Simulation summary

elementary step CoCl2* + SiH3* → CoCl* + SiH3Cl* on Co/Si-terminated CoSi(100)
functional: RPBE//rev-vdW-DF2
remark: this method puts whole depositions too far uphill
reaction energy at infinite separation of the adsorbed species: 0.33 eV

elementary step SiH3SiH2* → SiH3* + SiH2* on Si-terminated RhSi(011) in the MnP structure (b < a < c setting)
functional: optB88-vdW//rev-vdW-DF2
remark: not checked against measurements; an adsorbate has partly split
reaction energy at infinite separation of the adsorbed species: -0.50 eV

the reaction Al(CH3)ClF* → Al(CH3)F* + Cl* on Al-terminated Al3Ti(110)
functional: r2SCAN+rVV10//rev-vdW-DF2
remark: this method puts whole depositions too far uphill
reaction energy at infinite separation of the adsorbed species: 0.26 eV

breakup of a C6 chain into 2 CCC units (all species adsorbed) on the (110) face of molybdenum, chain-C6: a chain of bare carbon atoms
functional: RPBE//rev-vdW-DF2
remark: not checked against measurements
reaction energy at infinite separation of the adsorbed species: -0.15 eV

Si(100)-(2×1) slab fully F-capped at the dimers, one F per dimer atom, etch step (*Si)SiF3 → *SiF + SiF2(g) (SiF2 leaving; once the site has reacted with 2 F2; Ge in place of one of the site's Si neighbours), A = 1.18 nm² per surface cell
functional: rev-vdW-DF2//r2SCAN+rVV10
remark: r2SCAN+rVV10 missed its lab check on desorption
reaction energy with the separated products as the final state: 2.15 eV
desorption energy of the gaseous reaction product: 0.26 eV

bare W(110), reaction MoCl5 → MoCl4* + Cl* at a full inhibitor layer of benzenethiol (bound by PhSH → C6H5* + S* + ½ H2; 2.0 per nm²), less one molecule per cell,, 1.48 nm² cell
functional: r2SCAN+rVV10
remark: not checked against measurements
final-state energy with products adsorbed, relative to reactants at infinite separation: -6.26 eV

decomposition of chemisorbed or physisorbed Al(CH2CHCH2)I2 to surface-bound Al(CH2CHCH2)I and I on Al/Ir-terminated IrAl(110)
functional: r2SCAN+rVV10//rev-vdW-DF2
remark: this method puts whole depositions too far uphill
reaction energy at infinite separation of the adsorbed species: -0.11 eV

reaction Ir(Cp)* + O* → Ir* + cyclo[CH(O)CHCHCHCH]* on Ir(211)
functional: r2SCAN+rVV10//rev-vdW-DF2
remark: this method puts whole depositions too far uphill
reaction energy at infinite separation of the adsorbed species: 0.87 eV

clean TiN(100) surface, reaction C4H12NSi* + H2 → C4H13NSi + H* at a full inhibitor layer of bis(dimethylamino)dimethylsilane (bound by SiMe2(NMe2)2 → SiC4H12N* + C2H6N*; 1.1 per nm²), slab cell with a surface area of 1.78 nm²
functional: r2SCAN+rVV10
remark: this method missed its lab check on layers' densities and losses; other bonds change too
reaction energy from the separated reactants to the separated products: 2.09 eV

amorphous SiO2 with 4.1 OH per nm², reaction O-H* + O-Hf(NEtMe)3* → (O)2Hf(NEtMe)2* + HNEtMe (later ligand exchange; following O-H* + Hf(NEtMe)4 → O-Hf(NEtMe)3* + HNEtMe; the grafted Hf is bonded to one O of the surface), 1.45 nm² cell
functional: r2SCAN+rVV10
remark: not checked against measurements; may be largely strain; one patch of a glass that a learned potential made
energy change of reaction, final state = separated products: -0.06 eV
reaction energy to the adsorbed products, before desorption: -0.68 eV
energy cost of desorbing the gaseous product from the surface: 0.62 eV

the reaction CH3CH2C(O)CHCHCHC* + O* → CH3CH2C(O)CHCCHC* + OH* on Ru(0001)
functional: r2SCAN+rVV10//rev-vdW-DF2
remark: not checked against measurements
reaction energy at infinite separation of the adsorbed species: 0.51 eV

cyclo[CH2CHCHCHCHCH](ad) → C6H6(ad) + H(ad) on rhodium (211)
functional: RPBE//rev-vdW-DF2
remark: not checked against measurements
reaction energy at infinite separation of the adsorbed species: -0.49 eV

the reaction HCN* → CH* + N* on Si-terminated hexagonal MoSi2(10-11)
functional: RPBE//rev-vdW-DF2
remark: not checked against measurements
reaction energy at infinite separation of the adsorbed species: 0.04 eV

the reaction Co(iPr-dad)* → Co* + iPr-dad* on Al/Co-terminated CoAl(110), iPr-dad: 1,4-diisopropyl-1,4-diazabutadiene
functional: RPBE//rev-vdW-DF2
remark: this method puts whole depositions too far uphill; may include the slab's own magnetism; the program warned about an electronic state
reaction energy at infinite separation of the adsorbed species: -0.55 eV

hydrogenated amorphous silicon carbonitride (a-SiCN:H, 39 at.% H, Si36N22C28H54 cell), reaction Si-CH3 + H2S → Si-SH + CH4 of one molecule with one Si-CH3 bond, one site picked for a low-lying TS, d(Si–C) = 1.88 Å, attacked Si bound to 1 N + 3 C, leaving C to 3 H + 1 Si, ∠Si–C–X = 106°, 112°, 116°
functional: r2SCAN+rVV10
remark: this method missed its lab check on reaction energies; the glass is a bond-switching model
final-state energy relative to the free reactant molecule and pristine glass (by-product in the gas phase, negative if exoergic): -0.85 eV

the reaction AlH(CH3)2* + RhCl(PF3)2* → AlH(CH3)2Cl* + Rh(PF3)2* on Al/Rh-terminated RhAl(110)
functional: RPBE//rev-vdW-DF2
remark: this method puts whole depositions too far uphill; a bond is so stretched that an adsorbate may be little more than its pieces
reaction energy at infinite separation of the adsorbed species: -0.82 eV

cleavage of SiH3SiH2SiH2* into SiH3SiH2* and SiH2* on PtSi(011) terminated by Si (axis convention b < a < c)
functional: rev-vdW-DF2
remark: not checked against measurements
reaction energy at infinite separation of the adsorbed species: -0.48 eV

the reaction NCCHO* → HCO* + CN* on Cu(111)
functional: optB88-vdW//rev-vdW-DF2
remark: not checked against measurements
reaction energy at infinite separation of the adsorbed species: 0.06 eV

Mo(NH3)Cl3*-to-Mo(HCl)(NH2)Cl2* conversion on Mo/N-terminated beta-Mo2N(001)
functional: r2SCAN+rVV10//rev-vdW-DF2
remark: this method puts whole depositions too far uphill
reaction energy at infinite separation of the adsorbed species: 1.38 eV

a-HfO2 (6.7 OH/nm²), reaction O-H* + Hf(MeCp)2Me(OMe) → O-Hf(MeCp)2Me* + MeOH (Hf(MeCp)2Me(OMe) = methoxo(methyl)bis(methylcyclopentadienyl)hafnium) at a full inhibitor layer of acetylacetone (enol) (bound by Hacac + OH* → C5H7O2* + H2O; 3.3 per nm²), less one molecule per cell,, slab cell with a surface area of 1.19 nm²
functional: optB88-vdW//r2SCAN+rVV10
remark: not checked against measurements; a spectator ligand has slipped on or left its metal; a surface atom is drawn up, over an unknown barrier; one patch of a glass that a learned potential made
final-state energy with products adsorbed, relative to reactants at infinite separation: 0.69 eV

reaction Ti(N(CH3)2)(Cp)* → Ti(N(CH3)2)* + (Cp)* on Si/Ti-terminated C54-TiSi2(131) (axes a < b < c)
functional: r2SCAN+rVV10//rev-vdW-DF2
remark: this method puts whole depositions too far uphill
reaction energy at infinite separation of the adsorbed species: 1.03 eV

amorphous MgSiO3 network, reaction Mg-O + HF → Mg-F + H-O of one molecule with one Mg-O bond, at one 3.05 Å bond picked as typical, with the attacked Mg bonded to 5 O, and the leaving O to 2 Si at angles of 77° and 149° to the bond
functional: r2SCAN on r2SCAN+rVV10 geometries
remark: the same calculation in r2SCAN+rVV10 missed its lab check on reaction energies; a learned potential made the glass; other bonds change too; the search is unsure in glasses with a metal; the attacked bond doesn't fully break; counted from a lower form of the glass
ΔE_rxn (vs. free molecule + empty glass, negative = favourable): 0.38 eV

hydrogen-passivated germanium (110) surface outside the reaction site, reaction SnCl4(g) → SnCl3* + Cl* (dissociative adsorption) at two bonded surface atoms (bare Ge and bare Ge), lateral cell area of 1.36 nm²
functional: r2SCAN+rVV10
remark: not checked against measurements
energy of the product relative to the separated reactants: -2.43 eV

the reaction MoCl5* + SiH3* → MoCl4* + SiH3Cl* on Si-terminated Mo3Si(110)
functional: RPBE//rev-vdW-DF2
remark: this method puts whole depositions too far uphill
reaction energy at infinite separation of the adsorbed species: -0.54 eV

the reaction cyclo[CH(SiH2)CHCHCHCH]* → cyclo[CH(SiH)CHCHCHCH]* + H* on Ni/Si-terminated NiSi(111)
functional: RPBE//rev-vdW-DF2
remark: not checked against measurements
reaction energy at infinite separation of the adsorbed species: -0.34 eV